Computed values

| Compound | Case | Theory | Remark | Result |
|---|---|---|---|---|
| non-crystalline SiO2 with 4.1 surface OH groups per square nanometer | (cyclopentadienyl)tris(dimethylamido)hafnium adsorbed on a full inhibitor layer of trimethoxy(propyl)silane (bound by Si(nPr)(OMe)3 + H* → SiC5H13O2* + CH4O; 2.8 per nm²), 1.45 nm² cell | optB88-vdW//r2SCAN+rVV10 | not checked against measurements; one patch of a glass that a learned potential made; the slab has a lower form | molecular adsorption energy, E(surface + molecule) − E(surface) − E(molecule) -0.96 eV |
| amorphous InGaZnO4 of low density (5.53 g/cm³) | O atom (bonded to 3 In and 1 Zn; 3.32 Å from the defect) at interstitial H (charge -1; as H on metal; nearest metals In at 1.7 Å, Zn at 2.7 Å, In at 2.7 Å, Zn at 3.9 Å and Ga at 3.9 Å) | DFT (r2SCAN) | not checked against measurements; a learned potential made the glass; usually not the lowest form at this charge; includes a lasting rearrangement of the glass; without the cell's charged background, about 0.2 eV higher per unit of positive charge; with the core hole its sign may differ | initial-state O 1s core-level shift (CLS) from the mean O binding energy in the defect-free film 0.21 eV; defect-induced initial-state shift in the O 1s binding energy of the same atom -0.21 eV |
| bond scission of adsorbed CH3C(C)CH2 that gives CH3C(C)CH* and H* on ruthenium (0001) | - | harmonic transition-state theory on r2SCAN+rVV10//rev-vdW-DF2 | the same calculation in rev-vdW-DF2 missed its lab check on barriers | log10 k_fwd (s⁻¹) at 200 °C 10.6; log10 k_fwd (s⁻¹) at 300 °C 11.0; log10 k_fwd (s⁻¹) at 400 °C 11.4; log10 of the backward rate constant in site⁻¹ s⁻¹ at 300 °C and unit coverages 7.6 |